Simulation summary

r²SCAN gives tetragonal MoRh6Pd in P4/mmm an electrons per atom (filled shells, Mo 4d) of 5.0, a band centre from the Fermi level (filled shells, Mo 4d) of -3.41 eV, an electrons per atom (filled shells, Rh 4d) of 8.2, a band centre from the Fermi level (filled shells, Rh 4d) of -3.00 eV, an electrons per atom (filled shells, Pd 4d) of 9.2 and a band centre from the Fermi level (filled shells, Pd 4d) of -3.19 eV.
r²SCAN gives CeCuSn in P63/mmc an electrons per atom (filled shells, Ce 5d) of 2.0, a band centre from the Fermi level (filled shells, Ce 5d) of -2.30 eV, an electrons per atom (filled shells, Ce 4f) of 1.2, a band centre from the Fermi level (filled shells, Ce 4f) of -0.36 eV, an electrons per atom (filled shells, Cu 3d) of 9.7 and a band centre from the Fermi level (filled shells, Cu 3d) of -3.06 eV.
r²SCAN+rVV10 gives tetragonal Sc4SbTe3 in I4/mmm an electrons per atom (filled shells, Sc 3d) of 2.0, a band centre from the Fermi level (filled shells, Sc 3d) of -2.84 eV, an electrons per atom (filled shells, Sb 5s) of 1.6, a band centre from the Fermi level (filled shells, Sb 5s) of -10.24 eV, an electrons per atom (filled shells, Sb 5p) of 4.1 and a band centre from the Fermi level (filled shells, Sb 5p) of -3.24 eV.
r²SCAN+U+rVV10 predicts that NiMn2O6 in C2/m has an electrons per atom (filled shells, Ni 3d) of 8.0, a band centre from the valence band top (filled shells, Ni 3d) of -3.71 eV, an electrons per atom (filled shells, Mn 3d) of 4.8, a band centre from the valence band top (filled shells, Mn 3d) of -3.80 eV, an electrons per atom (filled shells, O 2p) of 4.8 and a band centre from the valence band top (filled shells, O 2p) of -2.92 eV.
r²SCAN+rVV10 gives hexagonal Pr5CuBi3 in P63/mcm an electrons per atom (filled shells, Bi 6p) of 3.6 and a band centre from the Fermi level (filled shells, Bi 6p) of -2.49 eV.
r²SCAN gives LaZn4 in Cmcm an electrons per atom (filled shells, La 5d) of 2.9, a band centre from the Fermi level (filled shells, La 5d) of -1.83 eV, an electrons per atom (filled shells, La 4f) of 0.2, a band centre from the Fermi level (filled shells, La 4f) of -1.35 eV, an electrons per atom (filled shells, Zn 3d) of 10 and a band centre from the Fermi level (filled shells, Zn 3d) of -7.26 eV.
r²SCAN+U+rVV10 predicts that rhombohedral CrF3·3H2O in R3m has an electrons per atom (filled shells, Cr 3d) of 3.9, a band centre from the valence band top (filled shells, Cr 3d) of -2.06 eV, an electrons per atom (filled shells, O 2p) of 5.0, a band centre from the valence band top (filled shells, O 2p) of -4.55 eV, an electrons per atom (filled shells, H 1s) of 0.3 and a band centre from the valence band top (filled shells, H 1s) of -7.61 eV.
r²SCAN gives tetragonal LaMg2Pd9 in P4/mmm an electrons per atom (filled shells, La 5d) of 2.2, a band centre from the Fermi level (filled shells, La 5d) of -2.98 eV, an electrons per atom (filled shells, La 4f) of 0.3, a band centre from the Fermi level (filled shells, La 4f) of -2.37 eV, an electrons per atom (filled shells, Pd 4d) of 9.4 and a band centre from the Fermi level (filled shells, Pd 4d) of -2.52 eV.
r²SCAN predicts that monoclinic Pd3Pt2Ga2 in C2/m has an electrons per atom (filled shells, Pd 4d) of 9.3, a band centre from the Fermi level (filled shells, Pd 4d) of -2.92 eV, an electrons per atom (filled shells, Pt 5d) of 9.0, a band centre from the Fermi level (filled shells, Pt 5d) of -3.23 eV, an electrons per atom (filled shells, Ga 4s) of 1.1 and a band centre from the Fermi level (filled shells, Ga 4s) of -7.44 eV.
r²SCAN+rVV10 predicts that orthorhombic Y5AlBi2 in Pnma has an electrons per atom (filled shells, Bi 6p) of 3.8 and a band centre from the Fermi level (filled shells, Bi 6p) of -2.95 eV.
r²SCAN predicts that orthorhombic CaFe2AsN in Cmcm has an electrons per atom (filled shells, Fe 3d) of 6.6, a band centre from the Fermi level (filled shells, Fe 3d) of -3.12 eV, an electrons per atom (filled shells, As 4s) of 1.6, a band centre from the Fermi level (filled shells, As 4s) of -12.28 eV, an electrons per atom (filled shells, As 4p) of 4.2 and a band centre from the Fermi level (filled shells, As 4p) of -4.31 eV.
r²SCAN gives Mn2GeS4 in Pnma an electrons per atom (filled shells, Mn 3d) of 5.3, a band centre from the valence band top (filled shells, Mn 3d) of -2.95 eV, an electrons per atom (filled shells, Ge 4s) of 1.2, a band centre from the valence band top (filled shells, Ge 4s) of -10.99 eV, an electrons per atom (filled shells, Ge 4p) of 2.2 and an electrons per atom (filled shells, S 3p) of 4.8.
r²SCAN gives monoclinic Sc2CuGe in P21/m an electrons per atom (filled shells, Ge 4p) of 3.6 and a band centre from the Fermi level (filled shells, Ge 4p) of -2.75 eV.
r²SCAN predicts that YIr2In5 in Immm has an electrons per atom (filled shells, In 5p) of 2.1 and a band centre from the Fermi level (filled shells, In 5p) of -3.72 eV.
r²SCAN predicts that MnNi4Pd in F-43m has an electrons per atom (filled shells, Mn 3d) of 5.5, a band centre from the Fermi level (filled shells, Mn 3d) of -2.79 eV, an electrons per atom (filled shells, Ni 3d) of 8.8, a band centre from the Fermi level (filled shells, Ni 3d) of -2.01 eV, an electrons per atom (filled shells, Pd 4d) of 9.4 and a band centre from the Fermi level (filled shells, Pd 4d) of -2.99 eV.
r²SCAN predicts that monoclinic Ti8VBi2 in C2/m has an electrons per atom (filled shells, Ti 3d) of 3.0, a band centre from the Fermi level (filled shells, Ti 3d) of -1.30 eV, an electrons per atom (filled shells, V 3d) of 4.0, a band centre from the Fermi level (filled shells, V 3d) of -1.38 eV, an electrons per atom (filled shells, Bi 6s) of 1.6 and a band centre from the Fermi level (filled shells, Bi 6s) of -12.03 eV.